Simulation summary

F_N (site 4 of 4) in Mo7CrN8 [P3m1] (4.17% F) was studied in PBEsol+DMFT, where its long-time d-shell moment in the paramagnet (maximum over sites) equals 0.534 μ_B and its maximum equal-time d-shell moment equals 1.942 μ_B.
Au_Ru in Ta2CrRu [Fm-3m] (1 in 8) was studied in MACE-MPA-0 (machine-learned potential), where its ΔE_sub equals 2.18 eV.